DFT results

When LaZnGa3 in I4mm is calculated with WC, the density of states N(E) averaged over approximately E_F ± 0.4 eV is 0.270 states/eV per atom.

When a Co-for-Ti substitution (12-fold site) in Ti5Te4 in I4/m (dopant: Co, 6.67%) is calculated with r2SCAN, the density of states N(E) averaged over approximately E_F ± 0.4 eV is 0.695 states/eV per atom, the near-E_F spin polarization is -1.25 %, the total magnetic moment per cell is 2.455 μB and the largest local magnetic moment (spin contribution) is 1.840 μB.

When La4RhPtTe2 in P2/m is calculated with PBEsol, the density of states N(E) averaged over approximately E_F ± 0.4 eV is 0.596 states/eV per atom.

We ran PBEsol on a neutral Ta vacancy defect (next to 4 C and 2 N) in Ta4WC2N3 in Cm (30-atom supercell) and found that its density of states N(E) averaged over approximately E_F ± 0.4 eV is 0.340 states/eV per atom.

When Ba8Ag2AsP in C2/m is calculated with AM05, the density of states N(E) averaged over approximately E_F ± 0.4 eV is 1.098 states/eV per atom.

When Hf4TiVN4 in Cm is calculated with SCAN, the density of states N(E) averaged over approximately E_F ± 0.4 eV is 0.430 states/eV per atom.

When Ba2CuAuO4 in P4/mmm is calculated with BEEF-vdW, the density of states N(E) averaged over approximately E_F ± 0.4 eV is 0.725 states/eV per atom and the largest local magnetic moment (spin contribution) is 0.000 μB.

We ran SOGGA on TaMn3 in P3m1 (remark: not the ground state) and found that its density of states N(E) averaged over approximately E_F ± 0.4 eV is 1.477 states/eV per atom, its near-E_F spin polarization is 1.98 % and its largest local magnetic moment (spin contribution) is 3.200 μB.

When Al substituting for Ni (site 1 of 6) in Mn4FeNi15 in P4/mmm (3.33% Al) is calculated with PBEsol, the density of states N(E) averaged over approximately E_F ± 0.4 eV is 1.028 states/eV per atom, the near-E_F spin polarization is 5.54 %, the total magnetic moment per cell is 44.85 μB and the largest local magnetic moment (spin contribution) is 3.162 μB.

We ran HSE06 on Sr substituting for La in LaAg4Zn in F-43m (1 in 4) and found that its density of states N(E) averaged over approximately E_F ± 0.4 eV is 0.402 states/eV per atom.

When an As-for-Sb substitution (5-fold site) in LaCu2Sb2 in Cmme (substituted fraction x = 1/12) is calculated with r2SCAN, the density of states N(E) averaged over approximately E_F ± 0.4 eV is 0.274 states/eV per atom.

We ran r2SCAN on a neutral Ge-on-Mn antisite defect in TiNiSi-type MnNiGe (24-atom supercell) and found that its density of states N(E) averaged over approximately E_F ± 0.4 eV is 0.446 states/eV per atom, its near-E_F spin polarization is -14.80 %, its total magnetic moment per cell is 23.94 μB and its largest local magnetic moment (spin contribution) is 3.682 μB.